Simulation summary

With an optimally tuned hybrid (PBE-based), we obtain for orthorhombic beryllium silicon nitride [Pna21, no. 33] a calculated difference between the minimum direct gap and the fundamental gap with the optimally tuned hybrid functional of 0.17 eV, a SR exact-exchange weight from optimal tuning of 29.8 % and a spatial spread of the Wannier orbital on which the hybrid functional is tuned of 1.21 Å².
With r2SCAN, we obtain for orthorhombic molybdenum thallium boride (Mo4TlB4) [Immm, no. 71] a volume per atom of 12.1 A^3/atom.